a mean-field microkinetic model on rev-vdW-DF2 (worse than guessing on published processes) run on W thermal ALD process WBr5/HI/H2 on W(110), doses: 10 Pa for 2 s then 100 Pa for 10 s then 100 Pa for 10 s, with 5 s purges (remark: this model missed its lab check; depends on steps whose barriers are unknown; no growth of W; that may be false, as this functional puts deposition too far uphill; a gap in growth may be false, as a full layer can jam in the model) finished: net W GPC at 200 °C = 0.0096 atoms/nm²